WC gives Na2SnCl4I2 [I4/mmm] (remark: doubtful: it includes the strain energy of another functional's geometry) a formation energy of -1.20 eV per atom.
DFT-HSE06 predicts that Na2LaYSe4 [P2/m] has a calculated band gap of 2.82 eV.
DD-r2SCANH predicts that BaGa4O7 [Pmn2_1] (+1% (001) biaxial strain, out-of-plane dimension fixed) has a calculated smallest direct gap of 6.120 eV.
DFT (LDA) predicts that NaHg2GaSe3S [Cm] has a mean electron effective mass of 0.07 electron masses.